BaPd3Si5 (space group #8) | r2SCAN meta-GGA | formation enthalpy -0.44 eV per atom
GaSb (space group #166) | r2SCAN+rVV10 | formation enthalpy -0.12 eV per atom [measured: GaSb (ZnS type, F-43m): formation enthalpy -41.7 kJ/mol (298 K)]
CaGe4In3 (space group #164) | r2SCAN meta-GGA | formation enthalpy -0.16 eV per atom
BrLi (space group #216), (110)-oriented surface | r2SCAN meta-GGA | ionization energy 7.50 eV
K2Se8Ti5 (space group #10) | r2SCAN meta-GGA | formation enthalpy -1.38 eV per atom
CaFeIn3O4 (space group Cm) | r2SCAN meta-GGA | formation enthalpy -1.69 eV per atom
Ti4Mn4H (space group I4/mmm) | r2SCAN meta-GGA | crystallographic density D_x 5.88 g/cc | E_hull (compound itself excluded from the hull) 32 meV per atom | cohesive energy E_c 3.94 eV per atom | density of states at the Fermi level 0.86 per eV per atom
HfZr3C2 (space group P63/mmc) | r2SCAN meta-GGA | formation enthalpy -0.71 eV per atom
YZr4O9 (space group P1) | r2SCAN meta-GGA (remark: the magnetic order is undecided) | maximum local magnetic moment 0.16 μB | magnetisation μ_0M 0.07 T | energy of the lowest non-ferromagnetic order relative to the ferromagnetic state 0.0 meV per magnetic atom
Cr4Si3 (space group #2) | r2SCAN meta-GGA | mean atomic volume 12.3 Å^3/atom
FeIr2Na3O9Sc2 (space group #194) | r2SCAN meta-GGA | B_0 137 GPa
Ni5SbTe7 (space group #12), spin polarisation off | r2SCAN+rVV10 | calculated electronic band gap 0.00 eV
Na2NiSiO4 (space group P2/m) | r2SCAN meta-GGA | mean atomic volume 9.5 Å^3/atom
Gd3Hf3O11Y (space group #1) | r2SCAN meta-GGA | formation enthalpy -3.62 eV per atom
Fe2NiY5 (space group #156) | r2SCAN meta-GGA | mean atomic volume 26.1 Å^3/atom
BiIrO5Y (space group #2) | r2SCAN+rVV10 | formation enthalpy -1.98 eV per atom
In2IrO6 (space group #149) | r2SCAN meta-GGA | maximum local magnetic moment 1.04 μB | magnetisation μ_0M 0.00 T | energy of the lowest non-ferromagnetic order relative to the ferromagnetic state -91.9 meV per magnetic atom
CuSi2W (space group #12) | r2SCAN meta-GGA | crystallographic density D_x 9.74 g/cc | E_hull (compound itself excluded from the hull) 29 meV per atom | cohesive energy E_c 5.50 eV per atom | density of states at the Fermi level 0.17 per eV per atom
berlinite (AlO4P) | HSE06 hybrid DFT | calculated electronic band gap 7.72 eV [measured: AlO4P (phase not stated): optical gap 8.1 eV]
GaMo3N5 (space group #8) | r2SCAN meta-GGA | formation enthalpy -0.50 eV per atom
GaHg5OP2 (space group #24) | r2SCAN+rVV10 | calculated electronic band gap 0.00 eV
Hg2OS (space group #160) | r2SCAN+rVV10 | formation enthalpy -0.37 eV per atom
B2Mo7 (space group #11) | r2SCAN meta-GGA | net magnetization 0.00 Bohr magnetons per atom
Al2Au2Zr (space group #164) | r2SCAN meta-GGA | mean atomic volume 19.5 Å^3/atom